Bi3Re3O11 in Pn-3, gap: HSE06, wavelength: 248, period: 100, width: 30, height: 150 by r2SCAN, with independent particles → real part of the film's complex refractive index at 248 nm 2.46, thin-film extinction coefficient (k) at λ = 248 nm 1.36
MgBe2Te3 in Cc by r2SCAN+rVV10 → average volume per atom 26 A^3/atom
BaSbO3 (2-1-13) surface in No. 148 by r2SCAN → E_surf 0.3 J m⁻²
NaCaPbInSe4 (110) surface in No. 74 by r2SCAN → valence band maximum below the vacuum level 5.2 eV
Cu7Al (110) surface in No. 225 by r2SCAN → electron work function 4.5 eV
CaRhIn2 (041) surface in No. 63 by r2SCAN → electron work function 3.5 eV
Nd2GeSe in P4/mmm by r2SCAN+rVV10 → heat of formation -1.7 eV per atom
RaLa4Si3O13 in No. 173 by r2SCAN → heat of formation -3.5 eV per atom